{"compound": "Al3PAsSb", "space_group": "No. 44", "method": "PBEsol", "calculated electronic band gap [eV]": 1.0}
{"compound": "In2Ga5As7", "space_group": "P1", "system": "+1.2% biaxial strain in the (100) plane", "method": "PBE", "remark": "doubtful: it relaxed to a cell whose proportions differ from the given one's by over 8%", "elastic strain energy [meV atom⁻¹]": 2.456, "mean in-plane stress (negative in compression) [GPa]": 1.325}
{"compound": "Ni2RhMo", "space_group": "No. 156", "method": "PBEsol", "mass per unit volume [g cm⁻³]": 10.40, "mean NN distance [Å]": 2.519, "unit-cell parameter a [Å]": 2.666, "lattice constant c [Å]": 8.200, "average Ni-site bond length (12 nearest neighbors) [Å]": 2.593}
{"compound": "SiO2", "space_group": "C2/c", "method": "AM05", "CBM effective mass [m_e]": 0.56, "experimental value": "SiO2 (amorphous): electron mass = 0.5 m_e (film, tunnelling effective mass, thermally grown thin oxide, Fowler-Nordheim tunnelling)"}
{"compound": "AlCo2Ti", "space_group": "No. 123", "method": "LDA", "remark": "without LO-TO splitting", "top zone-centre optical mode [1/cm]": 411}
{"compound": "AlGa3As4", "space_group": "No. 156", "method": "PBE", "calculated minimum direct band gap [eV]": 0.405, "experimental value": "Ga0.75Al0.25As (alloy, F-43m): band gap = 1.81 eV (film, 300 K, direct, reflectivity)"}
{"compound": "AlCo4Ta", "space_group": "No. 164", "system": "spins antiparallel between neighbouring (11-20) planes", "method": "LDA", "DOS within ~0.4 eV of E_F [states/eV per atom]": 1.271, "spin polarization ratio near the Fermi energy [%]": -11.99, "maximum local spin moment [μB]": 0.813}
{"compound": "SnInAu", "space_group": "No. 8", "method": "WC", "remark": "doubtful", "Fermi-surface average of v_F [10⁵ m/s]": 10.59}